DFT results

Task: estimate the HSE result for a neutral vacant Zr site (site 2 of 3) in ZrTaC2 (P3m1, No. 156) (36-atom supercell, elemental reference states) (remark: doubtful: it includes the strain energy of another functional's geometry).
Answer: E_f 8.26 eV

Q: What does optB88-vdW give for a neutral Cu interstitial in K2CuP (Cmcm) (32-atom cell, from the pure elements) (remark: doubtful: it includes the strain energy of another functional's geometry)?
A: The E_f is 2.53 eV.

Task: estimate the r2SCAN+SOC result for a neutral Sr vacancy in Ba8Sr6Ir (R-3) (30-atom cell, from the pure elements) (remark: doubtful: it includes the strain energy of another functional's geometry).
Answer: E_f 0.98 eV

Q: What does DFT-LDA give for a neutral vacant Ge site in Ag3GeS4 (Pmn21, No. 31) (32-atom supercell, elemental reference states) (remark: doubtful: it includes the strain energy of another functional's geometry)?
A: The E_f is 1.99 eV.

Task: estimate the HSE result for a neutral vacant C site (next to 2 Ta and 4 Zr) in Zr2Ta2WC5 (C2/m, No. 12) (30-atom supercell, elemental reference states) (remark: doubtful: it includes the strain energy of another functional's geometry).
Answer: E_f 0.47 eV

Q: What does MACE-MPA-0 (machine-learned potential) give for a neutral vacant Cu site in ScCu2Zn10 (P-1, No. 2) (26-atom supercell, elemental reference states)?
A: The E_f is 0.77 eV.

Q: What does r²SCAN give for a neutral native Ga interstitial in Ba6GaSb2 (P31m, No. 157) (27-atom supercell, elemental reference states)?
A: The E_f is -0.81 eV.

Q: What does PET-OMat-S (machine-learned potential) give for a neutral Sc-on-Ga antisite in Sc3GaN4 (Cmmm) (32-atom cell, from the pure elements)?
A: The E_f is -4.03 eV.

Q: What does r2SCAN+SOC give for a neutral vacant Cu site in Mg2IrCuO6 (R3, No. 146) (40-atom supercell, elemental reference states) (remark: doubtful: it includes the strain energy of another functional's geometry)?
A: The E_f is 3.17 eV.

Task: estimate the PET-OMat-S (machine-learned potential) result for a neutral vacant Co site in RuCoNiAl (I-4m2, No. 119) (32-atom supercell, elemental reference states).
Answer: E_f 1.22 eV

Task: estimate the HSE result for a neutral vacant Al site (next to 6 Al and 6 Zr) in ordered Hf0.5Zr1.5AlC (P3m1, No. 156) (32-atom supercell, elemental reference states) (remark: doubtful: it includes the strain energy of another functional's geometry).
Answer: E_f 2.87 eV

Q: What does GGA-PBEsol give for a neutral H interstitial in NaSrLaBr6 (P3) (27-atom cell, from the pure elements)?
A: The E_f is 2.10 eV.

Q: What does vdW-DF-cx give for a neutral Y vacancy in SrYPt2P2 (P-3m1) (24-atom cell, from the pure elements) (remark: doubtful: it includes the strain energy of another functional's geometry)?
A: The E_f is 5.81 eV.

Task: estimate the WC result for neutral Mo on the Ti site (next to 4 Mo, 6 Si and 2 Ti) in Ti2TaMoSi4 (Pmm2, No. 25) (32-atom supercell, elemental reference states) (remark: doubtful: it includes the strain energy of another functional's geometry).
Answer: E_f 0.98 eV

Task: estimate the r²SCAN result for a neutral vacant Si site in Nb4AuSiC2 (P-6m2, No. 187) (32-atom supercell, elemental reference states).
Answer: E_f 1.68 eV

Q: What does r²SCAN give for a neutral vacant Ti site in TiMnIrGe (F-43m, No. 216) (32-atom supercell, elemental reference states) (remark: doubtful)?
A: The E_f is 2.57 eV.

Q: What does DFT-LDA give for a neutral vacant Ga site (site 1 of 2) in ordered In0.25Ga0.5Al0.25As (Pmm2, No. 25) (32-atom supercell, elemental reference states) (remark: doubtful: it includes the strain energy of another functional's geometry)?
A: The E_f is 3.51 eV.

Q: What does MACE-MPA-0 (machine-learned potential) give for a neutral native Ca interstitial in Ca2FeIr4Ge3 (P-4m2, No. 115) (30-atom supercell, elemental reference states) (remark: not the ground state)?
A: The E_f is 2.41 eV.

Task: estimate the r2SCAN+rVV10 result for a neutral O vacancy (3-fold site) in Zr3PbO8 (I-42m) (24-atom cell, from the pure elements).
Answer: E_f 2.55 eV

Q: What does HSE give for a neutral native La interstitial in La2YPt2 (P4/mbm, No. 127) (30-atom supercell, elemental reference states) (remark: doubtful: it includes the strain energy of another functional's geometry)?
A: The E_f is 3.30 eV.

Task: estimate the DFT-LDA result for a neutral vacant Sn site (site 5 of 7) in ordered Sn0.5Ge0.5 (R3m, No. 160) (supercell of 42 atoms, under germanium-rich conditions) (remark: doubtful: it includes the strain energy of another functional's geometry).
Answer: E_f 1.98 eV

Task: estimate the MACE-MPA-0+D3(BJ) (machine-learned potential) result for a neutral vacant O site in SnGeSiO6 (P312, No. 149) (27-atom supercell, elemental reference states).
Answer: E_f 5.01 eV

Q: What does MACE-MPA-0 (machine-learned potential) give for a neutral Ba-on-Na antisite (11-fold site) in Na4BaAs2 (R-3m) (28-atom cell, from the pure elements)?
A: The E_f is -0.51 eV.

Q: What does HSE give for neutral Ti on the Pd site (site 2 of 4) in YTi2Pd9 (P4/mmm, No. 123) (24-atom supercell, elemental reference states) (remark: doubtful: it includes the strain energy of another functional's geometry)?
A: The E_f is 1.36 eV.

Q: What does SCAN+rVV10 give for neutral O at an interstitial site in In6PAs5 (R3, No. 146) (24-atom supercell, elemental reference states) (remark: doubtful: it includes the strain energy of another functional's geometry)?
A: The E_f is -1.69 eV.

Task: estimate the r²SCAN result for neutral Mo on the Nb site (next to 4 Mo and 4 Nb) in Nb2VMo (F-43m, No. 216) (32-atom supercell, elemental reference states).
Answer: E_f -0.29 eV

Task: estimate the GGA-PBEsol result for neutral La on the Sn site in La5AgSn2 (I4/mmm, No. 139) (32-atom supercell, elemental reference states).
Answer: E_f 2.48 eV

Task: estimate the r²SCAN result for a neutral vacant P site (site 1 of 3) in La2Ir3NiP4 (P-4m2, No. 115) (40-atom supercell, elemental reference states).
Answer: E_f 2.15 eV

Q: What does HSE give for a neutral vacant Sc site (site 2 of 3) in Sc5TiAs6 (C2/m, No. 12) (36-atom supercell, elemental reference states) (remark: doubtful: it includes the strain energy of another functional's geometry)?
A: The E_f is 4.38 eV.

Task: estimate the r²SCAN result for neutral S on the Bi site (3-fold site) in a sheet of ordered BiSbS1.5Se1.5 (30-atom supercell, elemental reference states).
Answer: E_f 1.57 eV

Task: estimate the PET-OMat-S (machine-learned potential) result for a neutral vacant Ga site (site 3 of 3) in ordered In0.25Ga0.75P0.75As0.25 (Pm, No. 6) (32-atom supercell, elemental reference states).
Answer: E_f 3.70 eV

Q: What does GGA-PBEsol give for a neutral vacant Co site in NbIrCo4 (F-43m, No. 216) (24-atom supercell, elemental reference states)?
A: The E_f is 1.18 eV.